Calculated properties

Q: What does hybrid DFT (HSE06) give for Bi2S3 [P31c] (-1.6% biaxial strain in the (0001) plane) (remark: doubtful)?
A: The hole mass (harmonic mean over directions) is 0.581 m_e.